DFT results

- transition state for the gas-phase ligand-exchange reaction TaH2(CH3O)3 + AlH3 → TaH3(CH3O)2 + AlH2(CH3O), on the singlet potential energy surface: ωB97X-D3(BJ) Ta-O distance (breaking bond) 1.97 Å, Mayer bond order for the Ta-O bond being cleaved 0.84, Al-H distance (breaking bond) 1.81 Å, Mayer bond order for the Al-H bond being cleaved 0.34, incipient Ta–H bond distance 1.86 Å, Mayer bond order between the bond-forming Ta and H atoms 0.60